DFT results

Task: estimate the CHGNet 0.3.0 (machine-learned potential) result for CoGe2 (Cmce, orthorhombic) (+2% [100] uniaxial strain, lateral dimensions fixed).
Answer: ΔE vs. the undeformed cell 2.550 meV/atom and uniaxial stress (+ tensile, − compressive) 2.078 GPa

Q: What does EAM (force field) give for ZrAu8 (I4/mmm)?
A: The bulk elastic modulus is 142 GPa.

Task: estimate the HSE06 result for As2HfMn2 (I4/mmm, tetragonal) (biaxially strained by +0.5% in the (110) plane).
Answer: calculated E_gap 0.00 eV

Q: What does r²SCAN give for In4AlP4Sb (R3m) (+0.5% uniaxial strain along [0001])?
A: The length of lattice vector a is 4.192 angstrom, the lattice parameter c is 52.02 angstrom, the crystallographic density D_x is 4.605 g cm⁻³, the mean NN distance is 2.534 angstrom, the shortest P nearest-neighbour distance is 2.364 angstrom and the longest P–X distance (X = first-shell neighbor) is 2.567 angstrom.